Computed values

Crystal, Symmetry, Case, Functional, Remark, K0 [GPa]
GeLi₄N₆SnSr₃, Cm, -, SevenNet-0 (machine-learned potential), -, 70
NaLiH2S2, C2, -, PET-OMAD-S (machine-learned potential), -, 18
InScO3, P63/mmc, on the lattice of InGaO3, DFT-LDA, -, 268
Pb₄S₃Se₅, Cm, -, DFT-LDA, -, 30
N₃Nb₂V₄, C2, -, DFT (PBEsol), -, 278
C₄TaTi₄, I4/m, -, DFT (PBEsol), -, 232
C₄La₄O₃S, Cm, -, DFT (PBEsol), -, 59
AsKNa₂, Fm3̄m, -, DFT-LDA, -, 26
CaHfN₂, R3̄m, -, DFT (PBEsol), -, 183
Ag₃Cu₂, Immm, -, SevenNet-l3i5 (machine-learned potential), -, 109
SrHgC2O6, R-3, -, MACE-MPA-0 (machine-learned potential), -, 71
HgPb₃SeTe₃, Amm2, -, DFT (PBEsol), -, 31
TaS2F, Imma, -, SevenNet-0 (machine-learned potential), -, 88
Ca3Mg3In2, P-62m, -, PET-OMAD-S (machine-learned potential), -, 30
Ti8ZnCd, Cmmm, -, DFT (PBEsol), doubtful: it relaxed to a cell whose proportions differ from the given one's by over 8%, 111
PtNbSe4, P2/m, -, GFN1-xTB (tight binding), -, 67
Al₅CoNbTi, P4/mmm, -, PET-OMat-S (machine-learned potential), -, 112
V3Mo3Al2C4, P3m1, -, PET-MAD-S 1.6 (machine-learned potential), -, 196
HfIrLiSn, F4̄3m, -, DFT (PBEsol), -, 156
Al₅CoLa, P4/mmm, -, DFT (r2SCAN), -, 88
CsRbTe, F4̄3m, -, DFT (PBEsol), -, 12
Tl2SeSO5, P1, -, DFT (PBEsol), -, 18
O₄SbSc, P2₁/c, -, PET-OMAD-S (machine-learned potential), -, 178
magnesium hafnate, R3̄, -, AM05, -, 156
BeMgSe₄Zn₂, R3m, -, DFT (PBEsol), -, 62
Sr2TiGaN, P4/mmm, -, SevenNet-l3i5 (machine-learned potential), -, 55
AgLiSe₃SiTeZn, P1, -, DFT (PBEsol), -, 45
AgBaS₂ScSe, Cmcm, -, DFT (PBEsol), -, 55
Bi₂Cd₂GeP₂Si, C2, -, PET-OMat-S (machine-learned potential), -, 45
Au₄Mg₃Zr, Im3̄m, -, DFT (PBEsol), -, 108
ZnSnAsSb, I212121, -, PET-OMAD-S (machine-learned potential), -, 51
Cs2SnSb2, Ibam, -, DFT-LDA, -, 17